When the first intermediate in the aqueous cleavage of the Ga-O bond of Ga(OH)2(H2O)-OSi(OH)3 (a cluster model of a silicate of Ga) by HF2⁻ (3 further explicit waters, etchant at 1 mol/L, a path on which the metal first binds the new group; at this point: with the bond whole and a new group other than water on the metal) is calculated with ωB97M-V/SMD//B3LYP-D4, the Ga–O(leaving group) Wiberg bond index is 0.64, the net atomic charge of the gallium centre from intrinsic atomic orbitals is 1.43 e, the IAO charge on the leaving O is -1.03 e and the new-bond Ga–F Wiberg index is 0.59.
We ran ωB97M-V/SMD//B3LYP-D4 on the second intermediate in the aqueous cleavage of the Ga-O bond of Ga(OH)2(H2O)-OGa(OH)2(H2O) (a cluster model of Ga2O3) by two HF (3 further explicit waters, etchant at 1 mol/L, its parts already together, a path on which the metal first binds the new group; at this point: with the bond whole and a new group other than water on the metal) and found that its Ga–O(leaving group) Wiberg bond index is 0.40, its net atomic charge of the gallium centre from intrinsic atomic orbitals is 1.37 e and its IAO charge on the leaving O is -0.82 e.
When the intermediate in the aqueous cleavage of the Ga-O bond of Ga(OH)2(H2O)-OSn(OH)3 (a cluster model of an oxide of In, Ga, Zn or Sn, such as IGZO or ITO) by HF (3 further explicit waters, etchant at 1 mol/L, a path on which the metal first binds the new group; at this point: with the bond whole and a new group other than water on the metal) is calculated with ωB97M-V/SMD//B3LYP-D4, the Ga–O(leaving group) Wiberg bond index is 0.52, the net atomic charge of the gallium centre from intrinsic atomic orbitals is 1.45 e, the IAO charge on the leaving O is -0.83 e and the new-bond Ga–F Wiberg index is 0.59.
When the third transition state in the aqueous cleavage of the Ga-O bond of Ga(OH)2(H2O)-OSi(OH)3 (a cluster model of a silicate of Ga) by F⁻ (3 further explicit waters, etchant at 1 mol/L, a path on which the metal first binds the new group; at this point: Ga-O breaks) is calculated with ωB97M-V/SMD//B3LYP-D4, the Ga–O(leaving group) Wiberg bond index is 0.13, the net atomic charge of the gallium centre from intrinsic atomic orbitals is 1.36 e and the IAO charge on the leaving O is -0.89 e.
When the intermediate in the aqueous cleavage of the Ga-O bond of Ga(OH)2(H2O)-OSn(OH)3 (a cluster model of an oxide of In, Ga, Zn or Sn, such as IGZO or ITO) by F⁻ (3 further explicit waters, etchant at 1 mol/L, a path on which the metal first binds the new group; at this point: with the bond whole and a new group other than water on the metal) is calculated with ωB97M-V/SMD//B3LYP-D4, the Ga–O(leaving group) Wiberg bond index is 0.47, the net atomic charge of the gallium centre from intrinsic atomic orbitals is 1.34 e, the IAO charge on the leaving O is -0.84 e and the new-bond Ga–F Wiberg index is 0.45.
We ran ωB97M-V/SMD//B3LYP-D4 on the first transition state in the aqueous cleavage of the Ga-O bond of Ga(OH)2(H2O)-OGa(OH)2(H2O) (a cluster model of Ga2O3) by HF2⁻ with NH4⁺ (3 further explicit waters, etchant at 1 mol/L, its parts already together, a path on which the metal first binds the new group; at this point: Ga-F forms) and found that its Ga–O(leaving group) Wiberg bond index is 0.50, its net atomic charge of the gallium centre from intrinsic atomic orbitals is 1.37 e, its IAO charge on the leaving O is -0.82 e and its Wiberg index of the developing Ga···F bond is 0.17.
When the intermediate in the aqueous cleavage of the Ga-O bond of Ga(OH)2(H2O)-OIn(OH)2(H2O) (a cluster model of an oxide of In, Ga, Zn or Sn, such as IGZO or ITO) by HCl (3 further explicit waters, etchant at 1 mol/L, its parts already together, a path on which the metal first binds the new group; at this point: with the bond whole and a new group other than water on the metal) is calculated with ωB97M-V/SMD//B3LYP-D4, the Ga–O(leaving group) Wiberg bond index is 0.54, the net atomic charge of the gallium centre from intrinsic atomic orbitals is 1.23 e, the IAO charge on the leaving O is -0.87 e and the new-bond Ga–Cl Wiberg index is 0.81.
When the second transition state in the aqueous cleavage of the Ga-O bond of Ga(OH)2(H2O)-OGa(OH)2(H2O) (a cluster model of Ga2O3) by acetic acid (3 further explicit waters, etchant at 1 mol/L, a path on which the metal first binds the new group; at this point: Ga-O breaks) is calculated with ωB97M-V/SMD//B3LYP-D4, the Ga–O(leaving group) Wiberg bond index is 0.09, the net atomic charge of the gallium centre from intrinsic atomic orbitals is 1.38 e and the IAO charge on the leaving O is -0.85 e.